Simulation summary

When Be4CdPo4Te [I-4] is calculated with r2SCAN, the ΔE<sub>f</sub> is -0.22 eV/atom.